Computed values

formula; case; method; remark; result
alpha-quartz SiO2; Mg_Si-Mg_Si, in its lowest form at each charge; HSE; "the supercell may bias an open shell's anisotropy; depends on the cell's size; not checked against measurements"; "lowest eigenvalue of the elastic dipole tensor in charge state -1, with the Fermi level at the VBM (positive for lattice expansion) -1.9 eV; elastic dipole P_mid (intermediate eigenvalue, positive for outward expansion of the crystal), charge -1, EF = VBM 7.9 eV; largest principal value of the elastic dipole tensor in charge state -1 with the Fermi level at the VBM (positive for lattice expansion) 14.7 eV"
first intermediate in the aqueous cleavage of the B-O bond of B(OH)2-OSi(OH)3 (a cluster model of borosilicate glass) by HF2⁻; "6 further explicit waters, etchant at 1 mol/L, associative path; at this point: adduct"; B3LYP-D4/C-PCM; -; "B–O(leaving group) distance 1.458 angstrom; length of the new B-F bond 1.467 angstrom; angle between the newly bound group and the leaving group at the reaction center 106 °"
2H-MoSe2 (P63/mmc) with O on 6.25% of the Se sites (2.0×10²¹ cm⁻³); bulk layered crystal, periodic array of neutral dopants, at the undoped r2SCAN+rVV10 lattice, no spin-orbit coupling; r2SCAN on r2SCAN+rVV10 geometries; not checked against measurements; "Ec(0.25 of K→H) − E_CBM in the undoped host 0.179 eV; change on doping in the energy of the conduction valley at 0.25 of the way from K to H relative to the band edge -0.256 eV; Ev − Ev,K (undoped host) 0.322 eV; change on doping in the depth of the valence valley at K below the valence band edge 0.203 eV"
initially clean buckled-dimer Si(100)-p(2×2) with 13.5 F atoms added per nm²; one impact of a neutral 25 eV Cl atom, incident along the normal, aimed at a point 0.1 Å from the highest Si atom, on a line that passes 1.30 Å from F 0.8 Å above the top and 1.50 Å from F 0.6 Å above the top, slab at 0 K; RPBE on r2SCAN geometries; "not checked against measurements; one trajectory, not a mean"; irreversible energy change: relaxed slab with the Cl and all ejecta at rest, over the untouched slab and the free projectile 0.82 eV
amorphous ternary oxide containing gallium and zinc in a mole ratio of 5 to 1; "Ga atom (with a share of the trapped electrons; neighbours O at 1.85, 1.86 and 1.90 Å; nearest metal Ga at 2.39 Å; 3.2 Å from the defect) at interstitial H (charge -1; as a hydroxyl; nearest metals Ga at 2.5 Å, Ga at 2.5 Å, Ga at 2.5 Å, Zn at 2.6 Å and Ga at 3.2 Å)"; LAK ΔSCF on r2SCAN geometries; "not checked against measurements; a learned potential made the glass; metals trap two of the electrons; without the cell's charged background, about 0.2 eV higher per unit of positive charge"; Ga 2p core-level binding energy shift relative to the Ga average in the defect-free film -0.85 eV
amorphous ternary oxide containing indium and gallium in a mole ratio of 1 to 5; O atom (bonded to 2 In and 2 Ga at 1.90 to 2.27 Å), defect-free, quenched sample 6; HSE06 on r2SCAN geometries; "such values missed their lab check; a learned potential made the glass"; ¹⁷O C_Q -3.94 MHz
4H-SiC; F_C-C_Si, 4H polytype, charge +2, spin 1/2, on the hexagonal site of Si and the quasi-cubic site of C, about Cs symmetry, nucleus: Si with 4 C at 1.89 to 1.97 Å, 3.16 Å from the atom with the most spin; PBEsol on HSE06 geometries; -; integrated spin magnetization in the atom's Voronoi volume 0.033 electrons
amorphous In-Ga-Zn oxide (In:Ga:Zn = 1:1:2); "O atom (bonded to 1 In, 1 Ga and 2 Zn; to 1 Ga and 2 Zn without the defect; 1.99 Å from the defect) at an O vacancy (charge +2; the missing O was bonded to 2 In and 2 Zn; nearest metals Zn at 1.8 Å, In at 2.3 Å, In at 2.3 Å, Zn at 2.8 Å and Ga at 3.3 Å)"; r²SCAN; "such values missed their lab check; a learned potential made the glass"; "¹⁷O C_Q -3.89 MHz; electric-field-gradient (EFG) asymmetry η 0.84"
V_N–F complex near the Si3N4/polar GaN interface; 1.4 Å into the GaN from interface 1, the Ga face, (0001), of GaN against Si3N4; r²SCAN; "one site in one model; not checked against measurements"; "binding energy of F relative to an interstitial F 4.9 Å into the GaN, EF at the VBM of GaN (positive = bound) 5.76 eV; binding energy (bound if positive) versus interstitial F at a depth of 4.9 Å in GaN, Fermi energy at mid-gap of GaN 4.31 eV; F trapping energy relative to the F interstitial 4.9 Å into GaN (positive = bound), EF = EC of GaN 2.60 eV"
Mg1 O1; V_O-B_Mg, charge 0, spin 1/2, about Cs symmetry, nucleus: O with 1 B at 1.50 Å and 5 Mg at 2.09 to 2.40 Å, 1.5 Å from the atom with the most spin, mean of 2 alike; HSE; -; "isotropic part of the ¹⁷O hyperfine tensor -19.1 MHz; ¹⁷O anisotropic hfi parameter (A∥ − a)/2 -6.32 MHz; ¹⁷O NQCC -4.06 MHz; EFG asymmetry (Vxx − Vyy)/Vzz 0.29; integrated spin magnetization in the atom's Voronoi volume 0.026 electrons; atomic s spin population ρs (PAW sphere) 0.002 electrons"
chemisorbed O atom on acac-modified Mo(110) (ligand density 2.3 nm⁻²); 1.75 nm² cell, acac: acetylacetonate; rev-vdW-DF2; "this method missed its lab check on clean surfaces; the layer has a lower arrangement that the search missed; the clean surface's cell may differ in width"; shift in adsorption energy vs. the clean surface (positive if weaker) 0.02 eV
polar Pca2₁ Hf0.25Zr0.75O2 containing Sr on 3.12% of cation sites together with compensating O-site vacancies on 1.56% of O sites; stress-free, one quasi-random Zr24Hf7SrO63 cell, uniform polarization reversal with oxygen crossing the cation planes, through Pbcm; GGA-PBEsol; "the same calculation in r2SCAN+rVV10 missed its lab check; real films switch at far lower fields"; "homogeneous-switching coercive field from the path's steepest slope, forward 15.7 MV/cm; homogeneous-switching coercive field from the path's steepest slope, backward 15.9 MV/cm"
the reaction Ru(Me-amd)2(CO)2* → Ru(Me-amd)(CO)2* + Me-amd* on Ru(10-15) precovered with 5.9 CO per nm²; 1.69 nm² cell, Me-amd: N,N'-dimethylacetamidinate; harmonic transition-state theory on rev-vdW-DF2; "this method missed its lab check on clean surfaces' barriers; any barrier to entering the layer is left out; may be too fast, as any rise to the separated fragments isn't counted"; decadic logarithm of the reactive sticking coefficient at 300 °C in the absence of blocking by the layer 0.0
β-Si3N4(0001) (6.0 OH/nm², 6.0 NH/nm²); "surface O atom (bonded to Si, and to Ti of the adsorbate; accepting an H bond from N; 0.1 Å above the adsorbate-free surface's top heavy atom) beside reacted Ti(NMe2)4 (turned into C8H25N4Ti (with H from the slab, on O)), coverage 0.67 per nm²"; r2SCAN on r2SCAN+rVV10 geometries; "the surface is metastable, as it has a lower form; other products may be lower"; "atoms-in-molecules (AIM) charge on O in the ground state -1.54 e; atoms-in-molecules (AIM) charge on O with the core vacancy present and its charge counted -0.89 e"
the reaction Si2H6* + F* → SiH3SiH2* + HF* on Si-terminated TaSi2(10-12) precovered with 15.7 F per nm²; 1.53 nm² cell; harmonic transition-state theory on optB88-vdW//rev-vdW-DF2; "the same calculation in rev-vdW-DF2 missed its lab check on clean surfaces' barriers; the surface itself rearranges; the layer rearranges into a lower form than its reference; it may split as it lands; the layer rearranges into a higher form than its reference, and a lower one may exist; the layer has a lower arrangement that the search missed; the search may have missed a lower arrangement of the layer; may include a further rebuilding of the surface"; "200 °C forward rate constant per site at unit coverages, log10(k/s⁻¹) -19.4; 300 °C forward rate constant per site at unit coverages, log10(k/s⁻¹) -13.7; 400 °C forward rate constant per site at unit coverages, log10(k/s⁻¹) -9.7"
step in which adsorbed Ir(CH2CHCHCH2) and adsorbed O react to give adsorbed Ir(CH2CHCHCH) and adsorbed OH on Ir(100); -; rev-vdW-DF2; this method missed its lab check; reaction barrier referenced to the separately adsorbed reactants 1.07 eV